Calculated properties

- HO₂⁻-mediated Ge–H bond oxidation of the SiGe model cluster GeH(SiH₃)₂–H in aqueous solution, 3 further explicit waters, etchant at 1 mol/L, one-step oxidation: ωB97M-V/SMD//B3LYP-D4 (remark: this method missed its lab check; probably too high, as this functional overestimates saddles with a long O-O bond) relative Gibbs energy of the TS referenced to separated reactants (Ge-O forms, H-O forms, Ge-H breaks, O-O breaks, H transfers, 25 °C) 131.4 kJ/mol
- Ge-Ge bond oxidation of GeH₂(GeH₃)-GeH₃ (germanium cluster model) by H₂O₂ with F⁻ in aqueous solution, 3 further explicit waters, etchant at 1 mol/L, its parts already together, one-step oxidation: r²SCAN-D4/SMD//B3LYP-D4 (remark: this method missed its lab check) TS free energy vs. isolated reactants (2 new Ge-O bonds, Ge-Ge and O-O cleaved, H transfer) at 25 °C 127.4 kJ/mol
- Si-Cl bond cleavage in Si(SiH₃)₃-Cl (cluster model of halogen-etched Si) by aqueous OH⁻, no further explicit waters, etchant at 1 mol/L, direct path with no adduct: DLPNO-CCSD(T)/CBS//B3LYP-D4 plus ωB97M-V/SMD solvation (remark: this method missed its lab check; no saddle was found, so a constrained structure stands in for it; with so few waters the separated reactants lie too high, so the etchant seems too reactive) free-energy barrier from the separated reactants for Si–O bond formation and Si–Cl bond cleavage at 25 °C 23.3 kJ/mol
- the aqueous oxidation of the Ge-H bond of GeH2(SiH3)-H (a cluster model of SiGe) by H2O2 with F⁻, 3 further explicit waters, etchant at 1 mol/L, its parts already together, one-step oxidation: ωB97M-V/C-PCM//B3LYP-D4 (remark: this method missed its lab check; probably too high, as this functional overestimates saddles with a long O-O bond) relative Gibbs energy of the TS referenced to separated reactants (Ge-O forms, H-O forms, Ge-H breaks, O-O breaks, H transfers, 25 °C) 171.6 kJ/mol